crystal & symmetry & method & F_vib including zero-point energy at 50 K [meV/atom] & F_vib including zero-point energy at 100 K [meV/atom] & F_vib including zero-point energy at 200 K [meV/atom] & F_vib including zero-point energy at 298 K [meV/atom] & F_vib including zero-point energy at 600 K [meV/atom] & F_vib including zero-point energy at 1000 K [meV/atom] \\
\hline
Fe2PdO5 & C2/c & r²SCAN+U & 71 & 70 & 63 & 49 & -29 & -188 \\
cubic Fe3Si & Fm-3m & r²SCAN & 44 & 42 & 30 & 8 & -98 & -298 \\
triclinic Zr3La4O12 & P-1 & r²SCAN & 57 & 55 & 45 & 27 & -68 & -250 \\
Ni2B & I4/mcm & r²SCAN & 57 & 56 & 47 & 30 & -61 & -239 \\
C15 ZrMo2 & Fd-3m & r²SCAN & 33 & 30 & 14 & -13 & -139 & -366 \\
LaPO4 & P6222 & r²SCAN & 84 & 83 & 73 & 57 & -26 & -188 \\
β-GaAgO2 & - & r²SCAN & 55 & 51 & 35 & 10 & -104 & -310 \\
monoclinic Zr2HfCa3N6 & C2/m & r²SCAN & 62 & 61 & 53 & 37 & -49 & -219 \\